DFT results

With r2SCAN + spin-orbit coupling, we obtain for Ta6CrFe5 (space group Cmmm) a μ_orb of Cr (spins ∥ c) of -0.028 μ_B and a Cr orbital moment for magnetization along the b axis of -0.022 μ_B.
Calculations on terbium monobromide (space group R-3m) with HSE06 hybrid DFT (remark: 4f levels left out) yield a calculated minimum direct band gap of 1.19 eV.
Calculations on SrIrIn4 (space group Pmma) with r2SCAN + spin-orbit coupling (remark: The undoped crystal's own electrons and holes change the coefficient by 10 μV/K or more up to 10²¹ per cm³ at 300 K, up to 10²¹ at 600 K and up to 10²¹ at 900 K, and the second set's often at heavier doping and lower temperature too. Those values hang on the overlap, and on giving electrons and holes the same relaxation time) yield an intrinsic Saa(300 K) of 7 μV/K, an intrinsic Saa(600 K) of 19 μV/K, an intrinsic Saa(900 K) of 26 μV/K, an intrinsic b-axis thermopower at 300 K of 0 μV/K, an intrinsic b-axis thermopower at 600 K of 1 μV/K and an intrinsic b-axis thermopower at 900 K of 3 μV/K.
Calculations on La4SbP2 (space group Cmcm) with r2SCAN+rVV10 yield a DOS at EF of 0.63 per eV per atom and an unenhanced Sommerfeld coefficient γ of 10.29 mJ/(mol K²).
Calculations on a GeI2/BiTeBr van der Waals heterostructure with r2SCAN+rVV10 with HSE06 band edges yield a ΔEc (GeI2 relative to BiTeBr) of 2.096 eV.
Calculations on positive charge carriers (holes) in SrB2C2 (space group I4/mcm) with HSE06 + spin-orbit coupling yield a thermopower at 900 K for a doping level of 1e+18 cm⁻³ of 344 μV/K, a thermopower at 900 K for a doping level of 1e+19 cm⁻³ of 513 μV/K, a thermopower at 900 K for a doping level of 1e+20 cm⁻³ of 328 μV/K and a thermopower at 900 K for a doping level of 1e+21 cm⁻³ of 156 μV/K.
With r2SCAN + spin-orbit coupling, we obtain for Fe4Co4Ni5 (space group I4/m) a μ_orb of Fe (spins ∥ c) of 0.056 μ_B and a Fe orbital moment for magnetization along the a axis of 0.053 μ_B.
With r2SCAN meta-GGA, we obtain for CaGeS2 (space group Pmc21) a one-dimensional r.m.s. amplitude of vibration of calcium atoms at 0 K of 0.055 Å, a one-dimensional r.m.s. amplitude of vibration of germanium atoms at 0 K of 0.046 Å and a one-dimensional r.m.s. amplitude of vibration of sulfur atoms at 0 K of 0.054 Å.